DFT results

Within rMS-RPBEl, Zr₃Mo (Immm) is found to have a volume of 21.0 Å³ per atom.
LiBaSF (P4/nmm) was studied in PET-MAD-S 1.6 (machine-learned potential), where its elastic constant C44 equals 33.18 GPa, its Poisson's ratio (Hill average) equals 0.249, its longitudinal speed of sound in a polycrystal equals 4.581 km/s, its transverse speed of sound in a polycrystal equals 2.650 km/s and its elastic Debye temperature equals 323.3 K.
Within HSE06, Cd2OS (P3m1) (at 1 GPa) is found to have a volume of 20.3 Å³ per atom.
ordered Mg₀.₂Zn₀.₈S (R3m) was studied in r²SCAN, where its volume equals 20.2 Å³ per atom.